Calculated properties

1. copper(I) bromide, two-dimensional crystal, using the CuI cell parameters: LDA ionization energy 5.32 eV
2. wurtzite silicon carbide, starting prototype: wurtzite: PBE+D4 (remark: doubtful: it includes the strain energy of another functional's geometry) energy relative to the P3m1 structure 4.25 meV/atom